Simulation summary

Calculations on the reaction AlMe3 → AlMe2* + Me* (dissociative adsorption) on bare monoclinic HfO2(-111) (cell area 1.31 nm²) with RPBE//r²SCAN+rVV10 (remark: not checked against measurements) yield a reactant adsorption energy (negative if bound) of -0.86 eV and a ΔE from reactants at infinite separation to product of -0.31 eV.

Calculations on the etch step (*Ge)(*GeH)(*Si)SiH + HCl(g) → (*Ge)(*Si)SiHCl + *GeH2 (HCl breaking the Si-Ge dimer bond) on Si0.5Ge0.5(100)-(2×1), with one H on each dimer atom (at a site where one Si atom starts bonded to H at 1.49, Si at 2.36, Ge at 2.40, Ge at 2.45 Å, 1.22 nm² cell) with ωB97M-V//r²SCAN+rVV10 (remark: not checked against measurements; one random arrangement of the alloy) yield an adsorption energy before reaction (negative if bound) of -0.17 eV and a reaction energy ΔEr from the isolated reactants to the product of -0.96 eV.

Calculations on the reaction O-H* + Hf(NEt2)4 → O-Hf(NEt2)3* + HNEt2 (first ligand exchange) on hydroxylated α-Al2O3(0001) with 15.3 bridging OH/nm² (1.37 nm² supercell) with rev-vdW-DF2//r²SCAN+rVV10 (remark: not checked against measurements) yield an adsorption energy before reaction (negative if bound) of -1.01 eV, a ΔE_rxn from the separated reactants to the separated products, at the most favourable site found of -1.70 eV and a reaction energy from separated reactants to adsorbed products, before desorption of -0.29 eV.

With HSE06-D3(BJ)//r²SCAN+rVV10, we obtain for the reaction Si(SiH3)4(g) → Si(SiH3)3* + SiH3* (dissociative adsorption) at two neighbouring rebonded atoms at a step's foot (bare Si and bare Si) on otherwise hydrogen-terminated Si(001) 2x1 surface with rebonded SB-type steps (4.73 nm² supercell) (remark: not checked against measurements) an adsorption energy before reaction (negative if bound) of -1.00 eV and an overall reaction energy, from the separated reactants to the product of -3.27 eV.

Calculations on the reaction O-Si(nPr)Cl2* + H2O → O-Si(nPr)Cl(OH)* + HCl (co-reactant's ligand exchange; following O-H* + Si(nPr)Cl3 → O-Si(nPr)Cl2* + HCl; the grafted Si is bonded to one O of the surface) on OH-covered a-SiO2 with 4.1 OH nm⁻² (1.45 nm² supercell) with rev-vdW-DF2//r²SCAN+rVV10 (remark: not checked against measurements; one patch of a glass that a learned potential made) yield an adsorption energy before reaction (negative if bound) of -0.50 eV, an energy of reaction between isolated reactants and isolated products of -0.16 eV, a reaction energy from separated reactants to adsorbed products, before desorption of -0.38 eV and a desorption energy of the gaseous product of 0.22 eV.

Calculations on the etch step CH3F(g) → CH3 (on 1 O) + F (on 1 Ti) (CH3F breaking its C-F bond) on bare TiO2-terminated tetragonal SrTiO3(001) (1.21 nm² supercell) with HSE06-D3(BJ)//r²SCAN+rVV10 (remark: not checked against measurements) yield an adsorption energy before reaction (negative if bound) of -0.64 eV and a reaction energy ΔEr from the isolated reactants to the product of -1.81 eV.

With ωB97M-V//r²SCAN+rVV10, we obtain for the reaction SiHCl3(g) → SiCl3* + H* (dissociative adsorption; SiCl3 goes to the Si atom and H to the C atom) at two bonded surface atoms (bare Si and bare C) on otherwise H-covered (11-20) surface of 4H-SiC (1.07 nm² supercell) (remark: not checked against measurements) an adsorption energy before reaction (negative if bound) of -0.64 eV and an overall reaction energy, from the separated reactants to the product of -3.07 eV.

Calculations on the reaction H2(g) + CH3* → H* + CH4(g) (exchange with a surface group; the molecule's H atom bonds to the surface group's C atom, and the rest of the molecule stays on the surface) at a surface Ga atom on otherwise clean GaN(11-20) surface (neighbouring N site occupied by H, cell area 1.14 nm²) with HSE06-D3(BJ)//r²SCAN+rVV10 (remark: not checked against measurements; a state may be no true minimum) yield an adsorption energy before reaction (negative if bound) of -0.16 eV.

With HSE06-D3(BJ)//r²SCAN+rVV10, we obtain for the reaction N-H* + Hf(NEt2)4 → N-Hf(NEt2)3* + HNEt2 (first ligand exchange) on β-Si3N4(0001) bearing 6.0 NH2 groups and 6.0 NH groups per nm² (1.50 nm² supercell) (remark: not checked against measurements) an adsorption energy before reaction (negative if bound) of -1.03 eV, an energy of reaction between isolated reactants and isolated products of -0.73 eV, a ΔE_rxn from the separated reactants to the separated products, at the most favourable site found of -0.78 eV and a reaction energy from separated reactants to adsorbed products, before desorption of -0.07 eV.

Calculations on the etch step *Zr + *OH + HI(g) → *Zr-I + H2O(g) (HI turning OH into H2O) on monoclinic ZrO2(-111), hydroxylated, with 4.5 bridging OH groups per square nanometre (1.33 nm² supercell) with r²SCAN+rVV10 (remark: not checked against measurements) yield an adsorption energy before reaction (negative if bound) of -0.48 eV, an E_rxn, isolated reactants to isolated products of -0.75 eV, a reaction energy from the separated reactants to the adsorbed products, before desorption of -1.64 eV and a product desorption energy of 0.89 eV.

Calculations on the ligand transfer F* + Hacac → acac* + HF, which hands acac to a top Al atom (originally bonded to 6 F) on α-AlF3(01-12) at its sixfold site (1.92 nm² cell) with r²SCAN+rVV10 (remark: not checked against measurements) yield an adsorption energy before reaction (negative if bound) of -2.41 eV, a reaction energy from the separated reactants to the adsorbed products, before desorption of -2.38 eV and an energy of reaction from isolated reactants to desorbed products, with the surface in its most stable structure found of -1.25 eV.

With rev-vdW-DF2//r²SCAN+rVV10, we obtain for the etch step *NH + HCl(g) → Cl (held as an anion, near the surface but with no covalent bond to it) + *NH-H (HCl splitting its H-Cl bond) on TiN(111), with a full layer of NH in the places of the next N (0.93 nm² cell) (remark: not checked against measurements) an adsorption energy before reaction (negative if bound) of -0.32 eV and a reaction energy ΔEr from the isolated reactants to the product of -0.68 eV.